{"formula": "adsorbate-free Au(111) surface", "case": "ordered monolayer of the phosphonic acid C12H27O3P (R-PO(OH)2 → RPO3H* + ½ H2, R = dodecyl), packing density 3.92 molecules/nm², 2 per supercell", "xc": "optB88-vdW on rev-vdW-DF2 geometries", "remark": "not checked against measurements; noisy by about 0.05 eV; without the herringbone reconstruction", "surface work function prior to functionalisation [eV]": 5.51}
{"formula": "O-adsorbed NiAl(110) (θ = 26.0 O/nm², initially adsorbate-free surface)", "case": "simulation cell with a 0.92 nm² cross-section parallel to the surface", "xc": "r2SCAN+rVV10", "remark": "a rebuilt layer, which a real surface needn't reach", "back bonds broken per computational cell": 100}
{"formula": "ZnS", "sg": "No. 216", "case": "(110) APB, with in-plane displacement from the ideal configuration, p-type, carrier density 10×10²⁰ cm⁻³", "xc": "DFT (r2SCAN)", "remark": "not checked against measurements", "planar fault energy [mJ/m²]": 2121}
{"formula": "amorphous In-Ga-Zn oxide (In:Ga:Zn = 2:1:2)", "case": "O atom (bonded to 2 In and 1 Zn; 3.57 Å from the defect) at interstitial H (charge +1; as a hydroxyl; nearest metals Zn at 2.4 Å, Zn at 2.5 Å, In at 2.8 Å, Ga at 3.0 Å and In at 3.1 Å)", "xc": "DFT (r2SCAN)", "remark": "not checked against measurements; a learned potential made the glass; without the cell's charged background, about 0.2 eV higher per unit of positive charge; with the core hole its sign may differ", "O 1s XPS binding energy shift (initial-state approximation) referenced to the mean of all O sites in the defect-free film [eV]": -0.17, "initial-state contribution to the O 1s binding energy shift, referenced to the same atom with no defect present [eV]": 0.21}
{"formula": "gas-phase ion-pair formation e⁻ + ZrF4(thf) → ZrF4⁻ + THF⁺ + e⁻", "case": "thf: tetrahydrofuran", "xc": "r2SCAN-D4//ωB97X-D3(BJ)", "remark": "not checked against measurements", "thermochemical reaction threshold ΔE(0 K) [eV]": 9.31}
{"formula": "LaIr3", "sg": "R-3m", "case": "r2SCAN structure", "xc": "r2SCAN + spin-orbit coupling", "ρ₀λ product along a (constant mean free path approximation) [×10⁻¹⁶ Ω m²]": 22.2, "ρ₀λ product along c (constant mean free path approximation) [×10⁻¹⁶ Ω m²]": 24.5, "ρλ product (constant mean free path, from the direction-averaged conductivity) [×10⁻¹⁶ Ω m²]": 22.9}
{"formula": "gaseous MoCl2(OEt)", "case": "name: dichloro(ethoxo)molybdenum", "xc": "ωB97M-V//ωB97X-D3(BJ)", "spin multiplicity of the ground state": 4}
{"formula": "porous OSG (SiCOH) with CH3/Si = 2/3 (Si27C18O45H54 cell)", "case": "reaction Si-CH3 + H2O → Si-OH + CH4 of one molecule with one Si-CH3 bond, attack on Si bonded to 3 O and 1 C, cleaving one 1.83 Å bond to C that carries 3 H and 1 Si, at 110°, 110° and 112° to that bond, site chosen for low TS energy", "xc": "PBE0-D3(BJ) on r2SCAN+rVV10 geometries", "remark": "not checked against measurements; the glass is a bond-switching model", "energy of the pre-reaction complex relative to the gas-phase molecule and the bare glass [eV]": -0.33}
{"formula": "Mo(CO)6-treated amorphous Ta2O5 (4.7 OH/nm², Mo(CO)5 adsorbed, CO released)", "case": "reaction Mo(CO)5* + H2 → Mo(CO)4(H2)* + CO, cell footprint 1.27 nm²", "xc": "HSE06-D3(BJ)//r2SCAN+rVV10", "remark": "not checked against measurements; one patch of a glass that a learned potential made; the ligand could probably leave far faster unaided; the reference surface relaxed to a lower form; the saddle may be that of another motion; the slab has a lower form", "ETS − E(separated reactants) [eV]": 0.86}
{"formula": "reaction Co(acac)3* → Co(acac)2* + acac* on Co/Si-terminated CoSi(100)", "case": "acac: acetylacetonate", "xc": "harmonic transition-state theory on RPBE//rev-vdW-DF2", "remark": "no saddle, and the path may rise further; the reactant is unbound in this method, so this means little", "log10 of the forward rate coefficient in s⁻¹ at 200 °C": 8.8, "log10 of the forward rate coefficient in s⁻¹ at 300 °C": 9.7, "log10 of the forward rate coefficient in s⁻¹ at 400 °C": 10.3}
{"formula": "bilayer PtSe2 stacked AbC AcB with one layer rotated in plane by 180°", "case": "anion sites in capitals, lowest plane first, at a biaxial strain of +4%", "xc": "optB86b-vdW", "remark": "not checked against measurements; sensitive to the choice of valence shells", "vertical separation between the closest atomic planes of neighboring layers [Å]": 2.679}
{"formula": "surface vacancy V_Al on Al/Cu-terminated CuAl(20-1) (C2/m phase)", "case": "surface atoms displaced to the most stable 1×1 structure found, β = 125° setting", "xc": "PBEsol + transition-state theory with r2SCAN vibrations", "remark": "the same calculation in r2SCAN missed its lab check on pure metals' adatoms; its lowest form is Cu vacancy plus Cu on Al's site; this form of the face wouldn't be stable in equilibrium", "log10 of the single-defect diffusivity in the [0-10] direction in cm² s⁻¹ at 300 °C": -9.0, "decimal logarithm of the thickness-weighted surface mass diffusivity δD in cm³/s at 100 °C, [0-10] direction, in the stoichiometric crystal": -23.3, "decimal logarithm of the thickness-weighted surface mass diffusivity δD in cm³/s at 300 °C, [0-10] direction, in the stoichiometric crystal": -18.6, "decimal logarithm of the thickness-weighted surface mass diffusivity δD in cm³/s at 400 °C, [0-10] direction, in the stoichiometric crystal": -17.3}
{"formula": "non-crystalline In–Ga–Zn oxide with [In]:[Ga]:[Zn] = 1:2:1", "case": "Ga atom (bonded to 4 O at 1.83 to 1.89 Å) (the higher in coupling of 2 such), no defects, quench #2", "xc": "LAK on r2SCAN geometries", "remark": "such values missed their lab check; a learned potential made the glass", "⁷¹Ga quadrupole coupling C_Q (eQV_zz/h) [MHz]": 19.2}
{"formula": "non-crystalline In–Ga–Zn oxide with [In]:[Ga]:[Zn] = 2:1:1", "case": "Zn atom (neighbours O at 1.84, 1.87 and 1.98 Å; nearest metal Zn at 2.87 Å; 2.41 Å from the defect) at an O vacancy (charge +2; the missing O was bonded to 2 In, 1 Ga and 1 Zn; nearest metals In at 2.1 Å, Zn at 2.4 Å, Ga at 2.4 Å, In at 2.7 Å and In at 3.5 Å)", "xc": "HSE06 ΔSCF on r2SCAN geometries", "remark": "not checked against measurements; a learned potential made the glass; the structure isn't a minimum in HSE06; without the cell's charged background, about 0.2 eV higher per unit of positive charge", "Zn 2p XPS binding energy shift vs. the mean over Zn atoms in the defect-free film [eV]": 0.61}
{"formula": "the reaction O2* → 2 O* on Ru(0001) precovered with 2.0 tmm per nm²", "case": "1.02 nm² cell, tmm: trimethylenemethane", "xc": "harmonic transition-state theory on optB88-vdW//rev-vdW-DF2", "remark": "the same calculation in rev-vdW-DF2 missed its lab check on clean surfaces' barriers; an adsorbed state may be short-lived; it may split as it lands; no saddle, as the path falls straight to the products", "log10 of the forward rate coefficient in s⁻¹ at 200 °C": 12.9, "log10 of the forward rate coefficient in s⁻¹ at 300 °C": 12.8, "log10 of the forward rate coefficient in s⁻¹ at 400 °C": 12.7}
{"formula": "aqueous-phase scission of the silicon–oxygen bond in Si(OH)3-OSiF3 (a molecular model for SiO2) by the F⁻ ion", "case": "associative pathway, 3 additional explicit waters, etchant concentration 1 mol/L", "xc": "B3LYP-D4/C-PCM", "remark": "this method missed its lab check", "Gibbs free energy at 25 °C of the upper point relative to the lower point (points taken from the ωB97M-V barrier) [kJ mol⁻¹]": 33.4}